DFT results

r²SCAN run on RbSe2IO8 (space group C2/m) finished: energy of formation = -0.8 eV/atom
r²SCAN run on MgZn(SO4)2 (space group P21/c) finished: energy of formation = -1.8 eV/atom